Simulation summary

compound & space group & expt. & method & result \\
\hline
HgZnS2 & Pmc21 & - & r2SCAN+rVV10 & density 6.17 g/cm³; energy above competing phases 33 meV/atom; cohesive energy 2.72 eV/atom \\
cubic AlBe$_2$Ir & #225 & - & r²SCAN & density 8.99 g/cm³; cohesive energy 5.01 eV/atom; states at Fermi level 0.33 per eV per atom \\
orthorhombic SnF$_2$ & #33 & SnF2 (C2/c): cohesive energy 3.81 eV per atom (heats of formation); SnF2 (monoclinic, C2/c): density 4.87 g/cm³ (single crystal) & r²SCAN & density 4.83 g/cm³; cohesive energy 4.04 eV/atom \\
trigonal Y$_5$CaP$_4$ & #164 & - & r²SCAN & density 3.79 g/cm³; energy above competing phases 29 meV/atom; cohesive energy 5.10 eV/atom; states at Fermi level 0.34 per eV per atom \\